- Cs2LiYI6 (Fm-3m, no. 225), -1% uniaxial strain along [110]: MS-PBEl (remark: doubtful) conduction-band effective mass 1.24 m_e
- CsYbO2 (R-3m, no. 166): HSE conduction-band effective mass 0.43 m_e
- BaSrAg2P2 (P-3m1, no. 164): r²SCAN (remark: doubtful) conduction-band effective mass 1.01 m_e
- Na2CdSiSeS3 (P2, no. 3): r²SCAN conduction-band effective mass 0.31 m_e